1. tetragonal AlAuTe4Zn2 (I-42m): r²SCAN density 6.132 g/cc, average nearest-neighbor distance 2.652 Å, cell parameter a 6.188 Å, lattice parameter c 12.24 Å, ⟨dNN⟩ (Au site, 4-fold coordination) 2.735 Å
2. tetragonal MgPt2SrZr (I-4m2): r²SCAN density 8.679 g/cc, average nearest-neighbor distance 2.846 Å, cell parameter a 4.390 Å, lattice parameter c 11.78 Å, ⟨dNN⟩ (Zr site, 4-fold coordination) 2.710 Å
3. cubic HfMo2Nb (Fm-3m): r²SCAN density 11.10 g/cc, average nearest-neighbor distance 2.823 Å, cell parameter a 6.520 Å, ⟨dNN⟩ (Nb site, 8-fold coordination) 2.823 Å
4. hexagonal Ca3N2 (P6_3/mmc): r²SCAN density 2.598 g/cc, average nearest-neighbor distance 2.373 Å, cell parameter a 3.984 Å, lattice parameter c 13.79 Å, average distance from the Ca site to the atoms in its nearest-neighbour shell 2.444 Å; vs experiment: Ca3N2 (Ia-3): density 2.62 g/cm³